Simulation summary

MnSeTe (space group P3m1), sheet, 2 layers by LDA (remark: doubtful) => WF 4.7 eV
(001) tetragonal C2 Hf1 Ta1 surface (space group No. 129), 9.0 Å thin film by HSE03 => WF 3.3 eV
In2 Pd2 Zn1, slab cut parallel to the (100) plane, thickness ≈ 10 Å, indices referred to the ordered cell by r²SCAN => WF 4.5 eV
Ni4ZnAl3 (space group P4/mmm), (110) surface, 10.1 Å film by HSE12 => WF 4.8 eV